Formula; Symmetry; System; Theory; Remark; Average electron effective mass [m0]
La2TiGeO7; #36; under +3% shear between [001] and [100]; r²SCAN; doubtful; 2.73